PBEsol gives CaInSbSe [R3m] a conduction-band effective mass of 0.06 m0.

PBEsol+D3 gives C4H15B11Br6Sn [P-1] a conduction-band effective mass of 1.04 m0.

PBEsol predicts that YLuO3 [Pnma] (-1.5% biaxial strain in the (100) plane) (remark: doubtful) has a conduction-band effective mass of 0.46 m0.

OFR2 predicts that Al2LuLaO6 [#123] has a conduction-band effective mass of 0.50 m0.

r2SCAN gives Cd2Zn3STe4 [R3m] a conduction-band effective mass of 0.13 m0.

LDA gives C7H8O2Te [P-1] a conduction-band effective mass of 2.20 m0.

GLLB-SC predicts that Cd4GeSiO8 [#10] has a conduction-band effective mass of 0.24 m0.

HSE06+D3(BJ) gives C20H17N3O3 [P1] (at 1.5 GPa) (remark: doubtful) a conduction-band effective mass of 4.37 m0.

PBEsol gives BaLa2SnO6 [R-3] a conduction-band effective mass of 0.46 m0.

PBEsol gives Tl3Cs2I2Br3 [#12] a conduction-band effective mass of 0.76 m0.

WC gives MgCdZn4S6 [P3m1] a conduction-band effective mass of 0.18 m0.

non-SCC DFTB+LJ (tight binding) gives r-BN (external pressure of 3 GPa) a conduction-band effective mass of 0.79 m0.

rSCAN gives InCdLiSe3 [#8] a conduction-band effective mass of 0.17 m0.

GAM predicts that Sn3CdPb2S6 [#12] (remark: doubtful) has a conduction-band effective mass of 0.22 m0.

r2SCAN gives Mg2PdK2Cl8 [#12] (remark: doubtful) a conduction-band effective mass of 3.65 m0.

PBEsol predicts that HfGe2SiO8 [#65] has a conduction-band effective mass of 0.32 m0.